DFT results

crystal, case, method, remark, result
Ti at the (310)[001] Σ5 STGB of bcc W, "substituting for W, 6.3 solute atoms per nm²", DFT (r2SCAN), the solute's site lies off the boundary plane, "shortest Ti-W distance 2.56 Å; shortest Ti-Ti distance 3.17 Å; Bader charge of the Ti solute 1.18 e; expansion normal to the boundary, relative to the clean one -0.04 Å"
"La,H-codoped monoclinic Hf0.5Zr0.5O2 (P21/c) with La on 6.25% of cation sites and H on 3.12% of anion sites", "stress-free, one quasi-random Hf15Zr15La2O62H2 cell", DFT (r2SCAN), not checked against measurements, energy relative to the polar Pca21 phase -27.1 meV per formula unit
amorphous In-Ga-Zn-O (In:Ga:Zn = 2:1:1), "O atom (bonded to 2 In and 1 Ga; 3.75 Å from the defect) at an O vacancy holding one H (charge -1; as H on metal; the missing O was bonded to 2 In and 1 Ga; nearest metals In at 2.0 Å, In at 2.1 Å, Ga at 2.1 Å, Zn at 2.7 Å and Zn at 3.2 Å)", DFT (r2SCAN), "not checked against measurements; a learned potential made the glass; it may ionize in a larger cell; metals trap two of the electrons, and in HSE06 such forms are almost never as stable as charge +1; without the cell's charged background, about 0.2 eV higher per unit of positive charge; with the core hole its sign may differ", initial-state O 1s binding-energy shift (relative to its element's mean in the defect-free film) 0.25 eV; initial-state O 1s binding-energy shift (relative to the same atom without the defect) 0.09 eV
H3PO4-mediated Si–O bond scission in the SiO2 model cluster SiF3-OSi(OH)3 in water, "1 further explicit water, etchant at 1 mol/L, associative path", LC-ωPBE-D3(BJ)/SMD//B3LYP-D4, this method missed its lab check, "Gibbs energy of the reactant complex relative to the separated reactants (25 °C) 12.8 kJ/mol; Gibbs energy of the first intermediate relative to the separated reactants (adduct, 25 °C) 0.0 kJ/mol; Gibbs energy of the second transition state relative to the separated reactants (Si-O forms, 25 °C) 32.3 kJ/mol; Gibbs energy of the second intermediate relative to the separated reactants (adduct, 25 °C) 21.6 kJ/mol; Gibbs energy of the third intermediate relative to the separated reactants (adduct, 25 °C) 33.1 kJ/mol; Gibbs energy of the fourth transition state relative to the separated reactants (Si-O breaks, 25 °C) 44.7 kJ/mol"